DFT results

Crystal  Space group  Case  Theory  Remark  Surface formation energy [J/m2]
hexagonal Mn2Al5(20-21) slab  P63/mmc, No. 194  -  r²SCAN  -  1.58
triclinic TaNbTe4(0 1 0) slab  P1, No. 1  -  r2SCAN+rVV10  -  0.23
rhombohedral HfTi2MnCo8(11-20) slab  R3m, No. 160  -  r²SCAN  -  2.57
triclinic SrH4P2O6(0 0 1) slab  P-1, No. 2  -  r2SCAN+rVV10  -  0.27
tetragonal PdO  P42/mmc  (100) surface  r²SCAN  -  1.30
monoclinic CaBO2(OH)  P21/c, No. 14  (1 0 -1)-oriented surface  r²SCAN  -  0.70
tetragonal Zn5TeSe4(1 0 1) slab  I-4m2, No. 119  -  r2SCAN+rVV10  -  0.59
NiAs-type CoAs(10-12) slab  -  -  r2SCAN+rVV10  -  1.49
tetragonal MgCdGe2P4(2 1 1) slab  I-4, No. 82  -  r²SCAN  -  0.86
monoclinic BiInO4(1 2 0) slab  P2/c, No. 13  -  r2SCAN+rVV10  -  1.34
AgCdGaTe3  Cm  (51-2) surface  r2SCAN+rVV10  -  0.38
orthorhombic Sb3AsS6(0 0 1) slab  Pmc21, No. 26  -  r2SCAN+rVV10  -  0.23
cubic BAs(3 1 1) slab  -  -  r²SCAN  may be polar  1.94
BaBe2Si2O7  Pmn21  (010) surface  r²SCAN  -  0.89
V2Mn4Al3  P-3m1  (10-12) surface  r²SCAN  -  1.99
monoclinic TeBr(1 0 -1) slab  C2/m, No. 12  -  r2SCAN+rVV10  -  0.19
monoclinic C4S2F12(0 0 1) slab  P21/c, No. 14  -  r2SCAN+D4  -  0.09
hexagonal Zr5Sb4(11-22) slab  P63/mcm, No. 193  -  r²SCAN  -  0.91
orthorhombic LuNiC2(1 0 2) slab  Amm2, No. 38  treated as non-magnetic  r²SCAN  -  1.80
cubic MnCo(2 1 0) slab  Pm-3m, No. 221  -  r²SCAN  -  2.39
KAuO2  Pmmm  (011) surface  r²SCAN  -  0.31
Ti10Si3As3  P-62m  (0001) surface  r²SCAN  -  1.69
cubic SrLa2O4(3 1 1) slab  Fd-3m, No. 227  -  r²SCAN  perhaps lowered by a distortion  0.91
orthorhombic Cd4OS3(0 1 0) slab  Pmn21, No. 31  -  r2SCAN+rVV10  -  0.60
orthorhombic PbUO2(SeO3)2(2 1 0) slab  Pmc21, No. 26  -  r²SCAN  perhaps lowered by a distortion  0.35
Fe3Co  P-6m2  (10-10) surface  r²SCAN  -  2.12
tetragonal MgHg2CdTe4(1 1 0) slab  I-42m, No. 121  -  r2SCAN+rVV10  -  0.33
K2GeSe3  P-1  (101) surface  r²SCAN  -  0.14
trigonal Mn3Se2S4(0001) slab  P3m1, No. 156  -  r²SCAN  -  0.04
CdAsP  C2  (001) surface  r2SCAN+rVV10  -  0.84
Ba3AlF9  Pnma  (013) surface  r²SCAN  -  0.55
hexagonal perovskite Ba3ErMn2O9(10-11) slab  -  -  r²SCAN  -  1.09